First-principles data

With rev-vdW-DF2 on r²SCAN+rVV10 geometries, we obtain for the reaction Si-O + H2 → Si-H + H-O of one molecule with one Si-O bond in standard-density a-SiO2 network prepared by the bond-switch technique (for the bond with the lowest-lying transition state identified) (remark: barely checked against measurements; the glass is a bond-switching model; probably about 0.2 eV too low, to judge by coupled cluster on molecules; the attacked bond doesn't fully break) a barrier height from the molecule's lowest-energy configuration adjacent to the bond of 1.93 eV.

With HSE06-D3(BJ)//r²SCAN+rVV10, we obtain for the reaction SiHCl2* → SiCl2* + H* (decomposition of an adsorbed fragment; the group's H moves to a surface Si atom that is three or more bonds from its site, and its Si atom bonds to a surface Si atom that is two bonds from its site) at the two atoms of one dimer (Si-SiHCl2 and Si-H) on otherwise clean Si(001)-(2×1) surface (A = 2.36 nm² per surface cell) (remark: r2SCAN+rVV10 missed its lab check on barriers; a lower path may exist; the reference surface relaxed to a lower form) a forward reaction barrier, E_a,fwd of 1.54 eV.

Calculations on the reaction Ta-N + H2 → Ta-H + H-N of one molecule with one Ta-N bond in Ta3N5 glass (one representative bond of length 2.15 Å between the attacked Ta (bound to 6 N) and the departing N (bound to 4 Ta, at 77°, 103° and 163° to the bond)) with r²SCAN on r²SCAN+rVV10 geometries (remark: barely checked against measurements; a learned potential made the glass; other bonds change too; probably about 0.2 eV too low, to judge by coupled cluster on molecules; the search is unsure in glasses with a metal; the attacked bond doesn't fully break) yield a barrier height from the molecule's lowest-energy configuration adjacent to the bond of 0.15 eV.

With HSE06-D3(BJ)//r²SCAN+rVV10, we obtain for the etch step (*Ge)GeF3 + *Ge-F → *Ge + *Ge + GeF4(g) (GeF4 leaving, with a neighbour's F; once the site has reacted with 2 F2) on Si0.5Ge0.5(100)-2×1 capped with one F per dimer atom (surface area of 1.22 nm² per cell) (remark: r2SCAN+rVV10 missed its lab check on barriers; a higher saddle may lie on the way; one random arrangement of the alloy; the saddle covers only a later part of the step) a ΔE‡ of 1.54 eV and an E_a,overall (largest rise from any state to a later one, incl. desorption) of 1.54 eV.

With r²SCAN+rVV10, we obtain for the reaction Ta-O + H2S → Ta-SH + H-O of one molecule with one Ta-O bond in Ta2O5 glass (for one 1.84 Å Ta–O bond chosen for its low-energy transition state, attacked Ta coordinated by 6 O, leaving O by 2 Ta, Ta–O–Ta angle 141°) (remark: barely checked against measurements; a learned potential made the glass; other bonds change too; probably about 0.2 eV too low, to judge by coupled cluster on molecules; the search is unsure in glasses with a metal; includes the molecule's move from another atom, where it may react more easily; the attacked bond doesn't fully break; a higher saddle may lie on the way) a barrier height from the molecule's lowest-energy configuration adjacent to the bond of 0.75 eV.

Calculations on the etch step CHF3(g) → CHF2 (on 3 W) + F (on 3 W) (CHF3 breaking its C-F bond) on WC(0001), W-terminated, no adsorbates (surface area of 0.88 nm² per cell) with r²SCAN+rVV10 (remark: not checked against measurements) yield a forward activation barrier starting from the adsorbed reactant of 1.28 eV, an E_TS − E_separated reactants of 1.01 eV, a reverse reaction barrier of 3.05 eV and an E_a,overall (largest rise from any state to a later one) of 1.28 eV.

With RPBE//r²SCAN+rVV10, we obtain for the etch step (*Ge)(*GeF)2GeF + H2O(g) → (*Ge)(*GeF)2Ge(OH) + HF(g) (H2O replacing F) on Ge(110):F (1 F per top Ge) (simulation cell of 1.36 nm²) (remark: r2SCAN+rVV10 missed its lab check on barriers) an E(TS) − E(adsorbed reactants) of 0.65 eV, an energy of the transition state with respect to the infinitely separated reactants of 0.54 eV, a reverse activation barrier measured from an intermediate state of 0.11 eV and an effective activation energy E_a,eff (largest rise from any state to any subsequent state, desorption included) of 0.65 eV.

Calculations on the reaction La-O + H2S → La-SH + H-O of one molecule with one La-O bond in amorphous La2Si2O7 (at the bond with the lowest transition state found) with rev-vdW-DF2 on r²SCAN+rVV10 geometries (remark: barely checked against measurements; a learned potential made the glass; probably about 0.2 eV too low, to judge by coupled cluster on molecules; the search is unsure in glasses with a metal; the molecule may have easier ways to react; the attacked bond doesn't fully break) yield a barrier height from the molecule's lowest-energy configuration adjacent to the bond of 0.17 eV.

With HSE06-D3(BJ)//r²SCAN+rVV10 with a ωB97M-V cluster correction, we obtain for the reaction N-SiH2(NEt2)* + NH3 + NH3 → N-SiH2(NH2)* + HNEt2 + NH3 (co-reactant's ligand exchange; following N-H* + SiH2(NEt2)2 → N-SiH2(NEt2)* + HNEt2; the grafted Si is bonded to one NH of the surface) on β-Si3N4(0001) with 6.0 NH2 and 6.0 NH per nm² (1.50 nm² cell) (remark: r2SCAN+rVV10 missed its lab check on barriers) an E(TS) − E(adsorbed reactants) of 1.42 eV, a barrier height measured from the separated reactants of 0.76 eV and a back-reaction barrier from the surface-bound products of 1.37 eV.

With r²SCAN+rVV10, we obtain for the ligand transfer F* + Al(CH3)3 → CH3* + AlF(CH3)2, which hands CH3 to a top Al atom (originally bonded to 2 O and 2 F; already with 2 CH3 in place of as many F) on (0001) surface of fluorinated α-Al2O3, 10.2 F atoms/nm² (surface area of 1.37 nm² per cell) (remark: this method missed its lab check on barriers; a lower path may exist; the barrier may be largely the molecule's release from another site; the starting surface has a lower form) a forward activation barrier starting from the adsorbed reactant of 1.92 eV, an E_TS − E_separated reactants of 0.75 eV and an energy barrier of the back reaction from the adsorbed products of 0.22 eV.

Calculations on the reaction O-InEt2* + H2O → O-InEt(OH)* + C2H6 (co-reactant's ligand exchange; following O-H* + InEt3 → O-InEt2* + C2H6; the grafted In is bonded to one O and two OH of the surface) on (010)-oriented β-Ga2O3 with a hydroxylated surface, 5.8 terminal and 5.8 bridge-bonded OH per nm² (A = 1.37 nm² per surface cell) with ωB97M-V//r²SCAN+rVV10 (remark: r2SCAN+rVV10 missed its lab check on barriers; a higher saddle may lie on the way; a lower path may exist; the saddle covers only a later part of the step) yield a surface reaction barrier from the adsorbed reactant, E_act of 1.05 eV and an E_TS − E(separated reactants) of 0.32 eV.

Calculations on the reaction Cl* + AlMe2* → AlMe2Cl (ligand's removal by a reducing agent's fragment; following AlMe2Cl → AlMe2* + Cl*; the grafted Al is bonded to three Rh of the surface) on bare Rh(111) (0.99 nm² cell) with RPBE//r²SCAN+rVV10 (remark: not checked against measurements; its electronic state is in doubt; r2SCAN+rVV10's magnetism here may be an artefact) yield a forward reaction barrier, E_a,fwd of 0.20 eV, a reverse barrier height with respect to the products in their adsorbed state of 0.17 eV and an E_a,overall incl. desorption (largest energy increase from any state to a later one) of 0.78 eV.

Calculations on the reaction Al(CH3)2* + H* → AlCH3* + CH4(g) (elimination from an adsorbed fragment; the group's CH3 leaves with the other site's H) at two bonded surface atoms (In-H and N-Al(CH3)2) on otherwise adsorbate-free InN(10-10) surface (A = 1.61 nm² per surface cell) with r²SCAN+rVV10 (remark: not checked against measurements; the surface rearranged as it relaxed) yield an activation energy from the start of the reaction path of 1.52 eV and a reverse barrier height with respect to the products in their adsorbed state of 1.46 eV.

Calculations on the reaction SiCl3CH3(g) → SiCl2CH3* + Cl* (dissociative adsorption) at the two atoms of one dimer (bare Si and bare Si) on otherwise H-covered 3C-SiC(001)-2×1 (1.52 nm² cell) with r²SCAN+rVV10 (remark: this method missed its lab check on barriers) yield a surface reaction barrier from the adsorbed reactant, E_act of 0.15 eV, an E_TS − E(separated reactants) of -0.39 eV, an E_a,rev of 2.41 eV and an E_a,overall (largest energy increase from any state to a later one) of 0.15 eV.

With RPBE//r²SCAN+rVV10, we obtain for the ligand transfer Cl* + Si(CH3)3(NMe2) → NMe2* + SiCl(CH3)3, which hands NMe2 to a top Hf atom (originally bonded to 4 O and 3 Cl) on chlorinated monoclinic HfO2(-111), with 9.2 Cl per nm² (1.31 nm² cell) (remark: r2SCAN+rVV10 missed its lab check on barriers; a higher saddle may lie on the way; includes the strain of a crowded layer) a forward activation barrier starting from the adsorbed reactant of 2.95 eV, an E_TS − E_separated reactants of 3.24 eV and an E_a,overall (largest rise from any state to a later one, incl. desorption) of 3.24 eV.

Calculations on the ligand transfer F* + Ga(CH3)3 → CH3* + GaF(CH3)2, which hands CH3 to a top Zr atom (originally bonded to 6 F) on β-ZrF4(-111) (1.80 nm² cell) with ωB97M-V//r²SCAN+rVV10 (remark: r2SCAN+rVV10 missed its lab check on barriers; a higher saddle may lie on the way; a lower path may exist) yield a forward activation barrier starting from the adsorbed reactant of 0.44 eV, an E_TS − E_separated reactants of -0.18 eV and an energy barrier of the back reaction from the adsorbed products of 0.42 eV.

With r²SCAN+rVV10, we obtain for the reaction Al-N + CH3OH → Al-OCH3 + H-N of one molecule with one Al-N bond in AlN glass (at one 1.9 Å bond picked for a low transition state, with the attacked Al bonded to 4 N, and the leaving N to 5 Al at angles of 85°, 96°, 104° and 133° to the bond) (remark: barely checked against measurements; a learned potential made the glass; other bonds change too; probably about 0.2 eV too low, to judge by coupled cluster on molecules; the search is unsure in glasses with a metal; includes the molecule's move from another atom, where it may react more easily; next to no barrier is left with zero-point energy; the attacked bond doesn't fully break) a barrier height from the molecule's lowest-energy configuration adjacent to the bond of 0.01 eV.

With r²SCAN+rVV10, we obtain for the reaction Te-O + NH3 → Te-NH2 + H-O of one molecule with one Te-O bond in TeO2 glass (representative scissile bond of 1.99 Å, attacked Te center 4-fold coordinated by O, departing O 2-fold by Te with a bond angle of 123°) (remark: barely checked against measurements; a learned potential made the glass; other bonds change too; probably about 0.2 eV too low, to judge by coupled cluster on molecules; includes the molecule's move from another atom, where it may react more easily; the attacked bond doesn't fully break) a barrier height from the molecule's lowest-energy configuration adjacent to the bond of 1.58 eV.

Calculations on the reaction Si-O + HF → Si-F + H-O of one molecule with one Si-O bond in amorphous Na2Si2O5 (at one 1.57 Å bond picked for a low transition state, with the attacked Si bonded to 4 O, and the leaving O to 1 Si and 3 Na at angles of 94°, 99° and 127° to the bond) with r²SCAN on r²SCAN+rVV10 geometries (remark: barely checked against measurements; a learned potential made the glass; other bonds change too; probably about 0.2 eV too low, to judge by coupled cluster on molecules; the search is unsure in glasses with a metal; includes the molecule's move from another atom, where it may react more easily; the attacked bond doesn't fully break; a higher saddle may lie on the way) yield a barrier height from the molecule's lowest-energy configuration adjacent to the bond of 0.07 eV.

Calculations on the etch step *AsH2 + *AsH → *As + AsH3(g) (AsH3 forming from AsH2 and a neighbouring AsH; once the site has reacted with 3 HF) on bare (110)-oriented GaAs substrate (simulation cell of 1.35 nm²) with HSE06-D3(BJ)//r²SCAN+rVV10 (remark: not checked against measurements; a higher saddle may lie on the way; the initial surface may have a lower form; the reference surface relaxed to a lower form; the saddle covers only a later part of the step) yield a kinetic barrier of 1.68 eV.

With rev-vdW-DF2 on r²SCAN+rVV10 geometries, we obtain for the reaction Y-O + NH3 → Y-NH2 + H-O of one molecule with one Y-O bond in Y2Si2O7 glass (for the bond with the lowest-lying transition state identified) (remark: barely checked against measurements; a learned potential made the glass; probably about 0.2 eV too low, to judge by coupled cluster on molecules; the search is unsure in glasses with a metal; the attacked bond doesn't fully break) a barrier height from the molecule's lowest-energy configuration adjacent to the bond of 0.75 eV.

With r²SCAN+rVV10, we obtain for the reaction O-H* + O-TiBr3* → (O)2TiBr2* + HBr (later ligand exchange; following O-H* + TiBr4 → O-TiBr3* + HBr; the grafted Ti is bonded to one O and one OH of the surface) on hydroxylated (001) surface of anatase TiO2, bearing 4.7 terminal OH groups per square nanometre (A = 1.28 nm² per surface cell) (remark: this method missed its lab check on barriers) a forward reaction barrier, E_a,fwd of 0.50 eV and a reverse barrier height with respect to the products in their adsorbed state of 0.30 eV.